Simulation summary

Q: What does PET-OMAD-S (machine-learned potential) give for Nb2Ru [P-3m1] (at 8 GPa)?
A: The lowest optical phonon frequency at Γ (imaginary shown as negative) is 163.5 cm^-1.

As measured, unstrained LaNbO4 (fergusonite, C2/c) has a refractive index of 2.187 (single crystal, greatest principal value).
Task: estimate the DFT-r2SCAN result for LaNbO4 [P2/c] (on the lattice of LuNbO4).
Answer: lowest optical phonon frequency at Γ (imaginary shown as negative) 102.2 cm^-1, one-third of the trace of the high-frequency dielectric tensor 4.896 and directionally averaged long-wavelength refractive index 2.213

Task: estimate the SevenNet-0 (machine-learned potential) result for KLiPtF6 [P312].
Answer: lowest optical phonon frequency at Γ (imaginary shown as negative) 82.74 cm^-1

Task: estimate the DFT-r2SCAN result for Na2KSbSeS3 [Cm, #8].
Answer: lowest optical phonon frequency at Γ (imaginary shown as negative) 62.81 cm^-1, one-third of the trace of the high-frequency dielectric tensor 4.038 and directionally averaged long-wavelength refractive index 2.009

Q: What does DFT-r2SCAN give for ordered Cd0.2Zn0.8Te [P3m1, #156] ((0001) plane strained biaxially by +2%)?
A: The lowest optical phonon frequency at Γ (imaginary shown as negative) is 15.74 cm^-1, the one-third of the trace of the high-frequency dielectric tensor is 7.665 and the directionally averaged long-wavelength refractive index is 2.768.

Q: What does DFT-PBEsol give for YAlP2 [P3m1]?
A: The lowest optical phonon frequency at Γ (imaginary shown as negative) is 51.71 cm^-1, the one-third of the trace of the high-frequency dielectric tensor is 8.970 and the directionally averaged long-wavelength refractive index is 2.995.

Q: What does DFT-r2SCAN give for ZnSb2 [Pna2_1, #33]?
A: The lowest optical phonon frequency at Γ (imaginary shown as negative) is 40.49 cm^-1.

Q: What does rVV10 give for H6O2ICl [R3m, #160] ((0001) plane strained biaxially by -1%)?
A: The lowest optical phonon frequency at Γ (imaginary shown as negative) is 70.47 cm^-1.

Q: What does r2SCAN+D3(BJ) give for ZrTi2Se6 [P-3m1] (-1.2% uniaxial strain along [1-100])?
A: The lowest optical phonon frequency at Γ (imaginary shown as negative) is 23.84 cm^-1.

Task: estimate the MACE-MPA-0 (machine-learned potential) result for AgLaBaS3 [Cmcm, #63] (ε_[001] = +3%, uniaxial).
Answer: lowest optical phonon frequency at Γ (imaginary shown as negative) 40.84 cm^-1

Task: estimate the DFT-PBEsol result for XA-type AlFeMn2 (remark: doubtful).
Answer: lowest optical phonon frequency at Γ (imaginary shown as negative) 198.0 cm^-1

Task: estimate the HSE12s result for ZnIr2Zr [P4/mmm, #123] ((110) plane strained biaxially by -0.75%).
Answer: lowest optical phonon frequency at Γ (imaginary shown as negative) 134.6 cm^-1

Q: What does MACE-MPA-0 (machine-learned potential) give for Ag2CuSiTe4 [I-42m]?
A: The lowest optical phonon frequency at Γ (imaginary shown as negative) is 44.24 cm^-1.

Task: estimate the DFT-PBEsol result for Pb2CdSnTe4 [R3m].
Answer: lowest optical phonon frequency at Γ (imaginary shown as negative) 43.24 cm^-1

Task: estimate the PET-OMAD-S (machine-learned potential) result for Ga2MgGeN4 [I-42m, #121].
Answer: lowest optical phonon frequency at Γ (imaginary shown as negative) 198.2 cm^-1, average lattice thermal conductivity at 300 K 71.93 W m⁻¹ K⁻¹, 300 K lattice thermal conductivity (LTC) transverse to the c axis 72.29 W m⁻¹ K⁻¹, lattice thermal conductivity κL along c at 300 K 71.22 W m⁻¹ K⁻¹ and orientation-averaged phonon thermal conductivity at 300 K for isotopically pure material 77.94 W m⁻¹ K⁻¹

Q: What does DFT-r2SCAN give for BiAuRbCs [Ama2, #40] (keeping the CsKAuBi lattice)?
A: The lowest optical phonon frequency at Γ (imaginary shown as negative) is 24.86 cm^-1.